First-principles data

Pd2Si [P-62m], randomly placed Pd vacancies, 3.2 per 100 lattice sites, or 5% of the Pd sites
functional: GGA-PBEsol
calculated density: 9.34 g cm⁻³
volume dilatation referred to a perfect lattice of as many sites (uncertain by no less than 0.5 percentage points): -1.4 %

Cu (copper) [No. 225], random substitution of copper by ruthenium, mean over directions with stationary atoms, 2.9 defects for every 100 sites of the host lattice
functional: LDA + Kubo-Greenwood on PBEsol geometries
remark: not checked against measurements; over 15% unsure, as the sampled cells differ
ρ_res: 23.3 μΩ·cm
residual electrical resistivity normalized by defect concentration: 8.1 μΩ cm per % of sites

clean TiN(100) surface, reaction Mo(NtBu)2(NMe2)2 → Mo(NtBu)2(NMe2)* + NMe2* (Mo(NtBu)2(NMe2)2 = bis(tert-butylimido)bis(dimethylamido)molybdenum) at a full inhibitor layer of pyridine (bound by pyridine → C5H4N* + ½ H2; 4.5 per nm²), less one molecule per cell,, 1.78 nm² supercell
functional: rev-vdW-DF2//r2SCAN+rVV10
remark: not checked against measurements; from a constrained structure, not a true saddle
ΔE‡ relative to the separated reactants: 0.82 eV
reaction barrier from the adsorbed state: 1.44 eV
shift of the transition-state energy by the inhibitor, inhibited less uninhibited surface, each at its best site: 2.99 eV

InP (indium(III) phosphide) [No. 216], under uniaxial compression along [111], all other stress components relaxed
functional: HSE06 on r2SCAN geometries
remark: on a coarse k-mesh that may miss the band edges
band gap at the r2SCAN maximum stress: 0.00 eV

initially bare m-HfO2(-111) at an oxygen replacement density of 0.8 nm⁻², with 2 F taking the place of each O, reaction O(surface) + F2(g) → 2 F(surface) + 1/2 O2(g), 1.31 nm² surface cell
functional: RPBE//r2SCAN+rVV10
remark: not checked against measurements
coverage-averaged reaction energy, 0 → this coverage: -4.96 eV

amorphous In-Zn oxide (In:Zn = 1:3), Zn atom (bonded to 4 O at 1.96 to 2.07 Å), defect-free, quenched sample 4
functional: r²SCAN
remark: such values missed their lab check; a learned potential made the glass
QCC C_Q for Zn-67: 33.7 MHz
EFG tensor asymmetry: 0.56

bare α-Al2O3(0001), ligand transfer O* + NbF5 → O-NbF4* + F*, which hands F to a top Al atom (originally bonded to 3 O), 1.37 nm² cell
functional: transition-state theory on r2SCAN+rVV10
remark: not checked against measurements; a higher saddle may lie on the way
log10 k_ads→TS (s⁻¹) at 150 °C, adsorbed state as reactant: 11.6
log10 k_ads→TS (s⁻¹) at 250 °C, adsorbed state as reactant: 11.9
log10 k_ads→TS (s⁻¹) at 350 °C, adsorbed state as reactant: 12.1

diamond cubic silicon, substitutional carbon atom complexed with fluorine at an interstitial site, charge +1, C1 but nearly Cs symmetry, local vibrational mode: the 2nd highest of 4
functional: PBEsol at r2SCAN's lattice
vibrational wavenumber in the harmonic approximation using a cell with 64 sites and a single k point: 618 cm^-1

low-density amorphous structure of InGaZnO4 at 5.53 grams per cubic centimetre, In atom (bonded to 5 O at 2.04 to 2.30 Å), defect-free, melt-quenched sample 7
functional: r²SCAN
remark: such values missed their lab check, which had only other elements; a learned potential made the glass
C_Q(¹¹⁵In): -337 MHz
EFG tensor asymmetry: 0.74

In2O3 with an amorphous structure, O atom (bonded to 4 In; 3.45 Å from the defect) at an O vacancy (charge 0; the missing O was bonded to 3 In; nearest metals In at 1.8 Å, In at 1.8 Å, In at 2.5 Å, In at 3.4 Å and In at 3.7 Å)
functional: r²SCAN
remark: such values missed their lab check; a learned potential made the glass; the sign means little, as η is near 1
¹⁷O quadrupolar coupling constant C_Q: -2.45 MHz
EFG tensor asymmetry: 0.91

Se-site Si in free-standing 2H-WSe2 single layer
functional: HSE
remark: a lower bound, as the guest's own compounds aren't counted; not checked against measurements
formation energy in charge state 0, W-rich conditions, with Si in equilibrium with diamond-structure Si: 2.20 eV
formation energy in charge state 0, Se-rich conditions, with Si in equilibrium with diamond-structure Si: 3.17 eV

dissociation of adsorbed MoO2Cl2 into adsorbed MoOCl2 and O on Si-precovered Mo(110) (10.7 Si atoms per nm²), surface cell area 1.12 nm²
functional: harmonic transition-state theory on rev-vdW-DF2
remark: this method missed its lab check on clean surfaces' barriers; an adsorbed state may be short-lived; the barrier may be too high, as the path starts above the reactants' lowest state; the saddle has no imaginary mode on a rigid slab; the surface itself rearranges; may be too fast, as any rise to the separated fragments isn't counted
log10 kf(200 °C) in s⁻¹: 4.9
log10 kf(300 °C) in s⁻¹: 6.3
log10 kf(400 °C) in s⁻¹: 7.2